Within SevenNet-0 (machine-learned potential), La2WO6 in #19 ([010] axis strained uniaxially by +1%) is found to have a strain-induced change in total energy of 0.509 meV atom⁻¹ and a stress along the uniaxial loading direction (positive for tension) of 1.071 GPa.